Calculations on a neutral H interstitial in α-KHF2 [I4/mcm] (32-atom cell) with BLYP (remark: doubtful: the cell's symmetry or starting geometry may have kept it from a lower structure) yield a calculated widest gap near the Fermi level of 6.483 eV and a calculated gap between filled and empty levels of 0.000 eV.